DFT results

We ran PBEsol+DMFT on the (010) surface of La2NiPtO6 in P21/c (5.7 Å film) and found that its maximum dynamically screened moment of a d shell in the paramagnetic state is 1.112 Bohr magnetons and its highest instantaneous on-site magnetic moment of the d electrons is 1.431 Bohr magnetons. When a neutral missing titanium atom (site 2 of 3) in Ti₅TaN₆ in C2/m (36-atom cell, μ_i = μ_i(pure element)) is calculated with PET-OMat-S (machine-learned potential), the formation energy is 2.53 eV.